Simulation summary

r2SCAN+rVV10 run on orthorhombic CaZnGa2 (Cmcm, no. 63) finished: volume = 19.0 Å³ per atom